Simulation summary

| crystal | method | d_min(adatom–N) at the lowest-energy adsorption site [Å] | adsorption height at the most stable site, measured from the clean surface's topmost atom [Å] | q_Bader at the most stable adsorption site [e] | magnitude of the adatom's Hirshfeld magnetic moment (spin only) at the lowest-energy site [μB] |
|---|---|---|---|---|---|
| a single Cr adatom on monolayer h-BN | r²SCAN+rVV10 | 2.64 | 2.66 | 0.10 | 5.65 |